| compound | system | method | remark | result |
|---|---|---|---|---|
| H2PO4⁻-mediated Si–O bond scission in the SiO2 model cluster Si(OH)2F-OSiH3 in water | extra explicit waters: 3, etchant: 1 M, mechanism: associative | ωB97M-V/C-PCM//B3LYP-D4 | this method missed its lab check; in ωB97M-V/SMD it lies below a neighboring minimum, so is no barrier from that side | Gibbs energy of the second transition state relative to the separated reactants (H transfer, 25 °C) 32.1 kJ/mol |
| the aqueous cleavage of the Si-O bond of Si(CH3)2(OH)-OH (a cluster model of a low-k organosilicate) by HF | 3 further explicit waters, etchant at 1 mol/L, associative path | PBE0-D3(BJ)/SMD//B3LYP-D4 | this method missed its lab check; in ωB97M-V/SMD it lies below a neighboring minimum, so is no barrier from that side | Gibbs energy of the second transition state relative to the separated reactants (Si-O breaks and 2 H transfers, 25 °C) 76.4 kJ/mol |